Compound; Space group; Case; Method; Elastic strain energy [meV atom⁻¹]; Average of the two in-plane principal stresses (tension taken as positive) [GPa]
rhombohedral CdSnO3; -; +2% biaxial strain in the (10-10) plane; MACE-MPA-0+D3(BJ) (machine-learned potential); 6.312; 3.756
Li2MnCoAs2; P-4m2; +1.2% biaxial strain in the (001) plane; MACE-MPA-0 (machine-learned potential); 1.688; 1.466